First-principles data

r²SCAN run on Zn₂Be₃Te₅ [C2, no. 5], (301̄) surface finished: specific surface energy = 0.38 J/m²
r²SCAN run on NiAs-type PtSn [P63/mmc], (10-10) surface (remark: on (10−10), nearest to Pt and Sn) finished: dissociative adsorption barrier of gas-phase H₂S (r2SCAN) = 0.14 eV, activation barrier Ea for H₂S(ads) dissociation calculated with the r2SCAN functional = 0.29 eV, TS energy for H₂S bond scission calculated with the r2SCAN meta-GGA = 0.14 eV, r2SCAN final-state (FS) energy of H₂S split into neighbouring adsorbates = -0.82 eV
r²SCAN+U run on Ba2HfTiO6 [Fm-3m] finished: density = 7.28 g/cm3, ΔE vs. competing phases = 1 meV per atom
r²SCAN run on Ga₂Nb₅N₄ [P6̄m2, no. 187] finished: volume per atom = 12.6 Å3/atom
r²SCAN+rVV10 run on LiGaO2 [Pbam] finished: heat of formation = -2.24 eV/atom
r²SCAN run on Ca₂GaSb(BO₃)₄ [P1̄, no. 2] finished: K0 = 129 GPa
r²SCAN+rVV10 run on TlScS₂ [R3̄m, no. 166] finished: shear modulus μ = 34 GPa, E-modulus = 86 GPa
r²SCAN run on TlSr₂TaO₆ [P2₁/c, no. 14] finished: density = 7.79 g/cm3, ΔE vs. competing phases = -7 meV per atom, cohesion energy = 5.72 eV/atom
r²SCAN run on Be2B2PN5 [C2] finished: volume per atom = 7.0 Å3/atom
r²SCAN run on CeSi [Pnma, no. 62] finished: heat of formation = -0.74 eV/atom
r²SCAN+rVV10 run on Rb₂Ge₂SiO₇ [Cc, no. 9] finished: K0 = 55 GPa
r²SCAN+U run on clinopyroxene CaMnSi₂O₆ finished: heat of formation = -3.04 eV/atom [expt.: formation enthalpy = -2947.2 kJ/mol (clinopyroxene, 298 K)]
r²SCAN run on Zr₃WRe₅ [R3̄, no. 148] finished: magnetization M = 0.00 Bohr magnetons per atom
HSE run on LiCa₂AsSe [P6₃/mmc, no. 194] finished: calculated band-gap energy = 2.05 eV
r²SCAN run on Sc₂Hf₄GeSe₁₂ [C2/m, no. 12] finished: magnetization M = 0.00 Bohr magnetons per atom
r²SCAN+rVV10 run on NaCuIn₂S₄ [I4̄2m, no. 121] finished: magnetization M = 0.00 Bohr magnetons per atom
r²SCAN+rVV10 run on In₁₄N₉ [I4̄m2, no. 119] finished: magnetization M = 0.00 Bohr magnetons per atom
r²SCAN run on Sr₃LaAl₈ [Cmcm, no. 63] finished: volume per atom = 24.8 Å3/atom
r²SCAN run on YIrSi [P2₁3, no. 198] finished: calculated band-gap energy = 0.00 eV [expt.: YIrSi (Pnma): band gap = 0 eV (a metal, no gap)]
r²SCAN run on Ti₃TaO₃N [Amm2, no. 38], (210) surface finished: specific surface energy = 1.99 J/m²
r²SCAN+rVV10 run on Zr₃Te₂ [I4/mmm, no. 139] finished: magnetization M = 0.00 Bohr magnetons per atom
r²SCAN run on PrCoB₄ [I4/mmm, no. 139] finished: shear modulus μ = 159 GPa, E-modulus = 373 GPa
r²SCAN run on CoTi₂Ta₃O₁₂ [Cmm2, no. 35] finished: volume per atom = 11.2 Å3/atom
the study of doping limits (r²SCAN, against HSE06's band edges) run on Sr4MgTe5 [I4] finished: lowest Fermi level attainable by p-type doping, referenced to the VBM = 0.11 eV, E_CBM − E_pin for n-type doping = 0.29 eV, larger of the doping-limit offsets EC − E_lim(n) and E_lim(p) − EV = 0.29 eV